Calculated properties

Calculations on one impact of a neutral 50 eV Ar atom on isolated graphene monolayer (at normal incidence, lateral offsets 1.10 Å and 1.11 Å from two C atoms at the top, surface at 0 K) with r2SCAN molecular dynamics (remark: not checked against measurements; a longer run might end differently; one trajectory, not a mean) yield a broken-bond count in the slab among the atoms that remain, after relaxation of 3 and a newly formed bond count in the slab among the atoms that remain, after relaxation of 3.